We ran RPBE on r2SCAN geometries on Ni interstitial in a-Ni55W45 (geometry-optimized from the largest cavities, site average) (remark: the same calculation in r2SCAN missed its lab check; a learned potential made the glass; a lower path may be missing; single hops understate the barrier to diffusion) and found that its single-hop diffusion barrier, easiest hop is 1.54 eV.
We ran RPBE on r2SCAN geometries on Sb interstitial in a-TiN (geometry-optimized from the largest cavities, site average) (remark: the same calculation in r2SCAN missed its lab check; a learned potential made the glass; other atoms move most in some hops; some hops don't start from their lowest state; the glass settled further at some sites; single hops understate the barrier to diffusion) and found that its single-hop diffusion barrier, easiest hop is 1.68 eV.
When an extra P atom in amorphous Ir45Ta55 (relaxed from the largest voids, mean over sites) is calculated with r²SCAN (remark: this method missed its lab check; a learned potential made the glass; single hops understate the barrier to diffusion), the single-hop diffusion barrier, easiest hop is 1.01 eV.
We ran RPBE on r2SCAN geometries on Nb interstitial in a-Zr41Si11N48 (geometry-optimized from the largest cavities, site average) (remark: the same calculation in r2SCAN missed its lab check; a learned potential made the glass; some hops end in hardly any well; the glass settled further at some sites; single hops understate the barrier to diffusion) and found that its single-hop diffusion barrier, easiest hop is 1.08 eV.
When an extra Pd atom in amorphous Ni55W45 (relaxed from the largest voids, mean over sites) is calculated with PBEsol on r2SCAN geometries (remark: the same calculation in r2SCAN missed its lab check; a learned potential made the glass; other atoms move most in some hops; single hops understate the barrier to diffusion), the single-hop diffusion barrier, easiest hop is 2.36 eV.
When Re interstitial in a-Ta39Al14N47 (geometry-optimized from the largest cavities, site average) is calculated with r²SCAN (remark: this method missed its lab check; a learned potential made the glass; some hops end in hardly any well; single hops understate the barrier to diffusion), the single-hop diffusion barrier, easiest hop is 1.37 eV and the solution energy at the easiest hop's saddle against bulk Re is 3.81 eV.
When an extra Pd atom in amorphous Ru72B28 (relaxed from the largest voids, mean over sites) is calculated with PBEsol on r2SCAN geometries (remark: the same calculation in r2SCAN missed its lab check; a learned potential made the glass; single hops understate the barrier to diffusion), the single-hop diffusion barrier, easiest hop is 1.96 eV.
We ran PBEsol on r2SCAN geometries on an extra Bi atom in amorphous Ti42Si8N50 (relaxed from the largest voids, mean over sites) (remark: the same calculation in r2SCAN missed its lab check; a learned potential made the glass; other atoms move most in some hops; single hops understate the barrier to diffusion) and found that its single-hop diffusion barrier, easiest hop is 3.12 eV and its solution energy at the easiest hop's saddle against bulk Bi is 3.64 eV.